Calculated properties

Calculations on Ti2Rh4SiGe in Cmmm with SevenNet-0 (machine-learned potential) (remark: doubtful: the cell and its end members may not have kept one structure) yield a TiRh2Si–TiRh2Ge mixing energy (I4/mmm endmembers as reference) of 1.498 meV/atom.